First-principles data

amorphous SiO2 slab bearing 4.1 OH per square nanometer of surface, band of the O-H stretch of hydrogen-bonded OH bonded to Si (the higher in wavenumber of 2 such; one mode per cell) at the reacting site before the step O-H* + O-MoCl4* → (O)2MoCl3* + HCl (earlier: MoCl5 binds at O-H and loses Cl as HCl), simulation cell of 1.5 nm² by r²SCAN+rVV10 (remark: one small patch, and a learned potential made the glass) → mean length of the stretching bonds 0.968 Å, Cartesian force constant between the bond's two atoms (along the bond) 47.1 eV/Å², hydrogen-bond length from H to O 2.11 Å
clean Ir(111) surface, band of the Ir-C stretch of CH3 bonded to Ir (one mode per cell) at the reacting site after the step Pt(MeCp)Me3 → Pt(MeCp)Me2* + Me*, simulation cell of 1.0 nm² by r²SCAN+rVV10 (remark: other bonds also changed, which the equation doesn't show; the product may have lower forms) → mean length of the stretching bonds 2.116 Å, Cartesian force constant between the bond's two atoms (along the bond) 8.0 eV/Å²